DFT results

At the DFT-r2SCAN level, BaZnBiSb [I4/mmm] shows a N(E) within ~0.2 eV of EF of 0.181 states/eV per atom, a Voigt–Reuss–Hill shear modulus of 22.11 GPa, a Young's modulus E in the Hill approximation of 55.74 GPa, an elastic stiffness coefficient c11 of 76.02 GPa, an elastic stiffness coefficient c12 of 31.65 GPa and an elastic stiffness coefficient c13 of 23.27 GPa. At the DFT-HSE06 level, the (100) surface of La2YNi2B2N3 [I4/mmm] (5.5 Å film) (remark: doubtful) shows a N(E) within ~0.2 eV of EF of 0.323 states/eV per atom. According to DFT-r2SCAN, the (110) surface of BaSr4Ca [P4/mmm] (13.3 Å film) has a N(E) within ~0.2 eV of EF of 1.384 states/eV per atom. According to DFT (LDA), an atomically thin sheet of SiTe [R-3m] (3 layers) has a N(E) within ~0.2 eV of EF of 0.125 states/eV per atom. According to HSEsol+SOC, the (10-10) surface of Zr2CuZn6 [P-3m1] (9.3 Å film) has a N(E) within ~0.2 eV of EF of 0.465 states/eV per atom. According to DFT-r2SCAN, the (10-10) surface of Cu5In [P-62m] (4.0 Å film) has a N(E) within ~0.2 eV of EF of 0.352 states/eV per atom. At the r2SCAN+SOC level, the (0 1 0) surface of Ti5WGe2Si2 [Cmmm] (6.5 Å film) shows a N(E) within ~0.2 eV of EF of 0.754 states/eV per atom. According to DFT-r2SCAN, the (1 0 1) surface of Nb4WSi3 [I4/mcm] (9.0 Å film) has a N(E) within ~0.2 eV of EF of 0.487 states/eV per atom. At the DFT-r2SCAN level, the (1 0 1) surface of Zr5Ti4Ir4 [I4/m] (11.9 Å film) shows a N(E) within ~0.2 eV of EF of 1.008 states/eV per atom. At the DFT (LDA) level, the (0 0 1) surface of MoNiB2 [Pnma] (8.9 Å film) shows a N(E) within ~0.2 eV of EF of 0.375 states/eV per atom. At the SCAN+rVV10 level, the (1 0 0) surface of Rh3Sn4 [C2/m] (6.3 Å film) shows a N(E) within ~0.2 eV of EF of 0.547 states/eV per atom. According to DFT-HSE06, the (100) surface of SrPtZn [P4/nmm] (4.3 Å film) has a N(E) within ~0.2 eV of EF of 0.250 states/eV per atom. According to DFT-PBEsol, the (1 1 0) surface of Cu2HgGeSe2Te2 [Fmm2] (14.9 Å film) has a N(E) within ~0.2 eV of EF of 0.247 states/eV per atom. According to DFT-PBEsol, the (11-20) surface of AgCu [R-3m] (4.1 Å film) has a N(E) within ~0.2 eV of EF of 0.297 states/eV per atom. At the r2SCAN+SOC level, the (10-10) surface of Mg3La3PdAu2 [P-62m] (13.4 Å film) shows a N(E) within ~0.2 eV of EF of 0.879 states/eV per atom. At the DFT (LDA) level, the (1 0 0) surface of FePdNi [I4mm] (6.5 Å film) shows a N(E) within ~0.2 eV of EF of 1.028 states/eV per atom, an electron spin polarization in an energy window around EF of -66.52 % and a largest on-site spin moment of 2.916 μ_B. According to DFT-r2SCAN, the (11-20) surface of SrAg2Zn [R3m] (4.5 Å film) has a N(E) within ~0.2 eV of EF of 0.318 states/eV per atom. At the DFT-r2SCAN level, the (1 1 0) surface of Sc3Ir2Zn [P4/mmm] (9.0 Å film) (remark: doubtful) shows a N(E) within ~0.2 eV of EF of 0.680 states/eV per atom. At the DFT-PBEsol level, the (10-10) surface of CrNi5 [P-62m] (14.7 Å film) shows a N(E) within ~0.2 eV of EF of 1.497 states/eV per atom, an electron spin polarization in an energy window around EF of 7.04 % and a largest on-site spin moment of 1.076 μ_B. According to vdW-DF-cx, the (11-20) surface of La2SbSe [R-3m] (11.1 Å film) has a N(E) within ~0.2 eV of EF of 0.530 states/eV per atom. At the DFT-PBEsol level, La3As2S [Immm] shows a N(E) within ~0.2 eV of EF of 0.306 states/eV per atom, a Voigt–Reuss–Hill shear modulus of 43.81 GPa, a Young's modulus E in the Hill approximation of 110.5 GPa, a νH of 0.261, a longitudinal sound speed in the polycrystalline material of 4.713 km s⁻¹ and a S-wave velocity of the polycrystalline material of 2.682 km s⁻¹. At the DFT-r2SCAN level, the (11-20) surface of AgCu6 [R-3] (10.2 Å film) shows a N(E) within ~0.2 eV of EF of 0.322 states/eV per atom. According to HSE12, the (11-20) surface of Ti4AlSiC2 [P-6m2] (4.5 Å film) has a N(E) within ~0.2 eV of EF of 0.319 states/eV per atom. According to DFT-r2SCAN, a (110) thin film of SrTl (about 8 Å thick) has a N(E) within ~0.2 eV of EF of 0.746 states/eV per atom.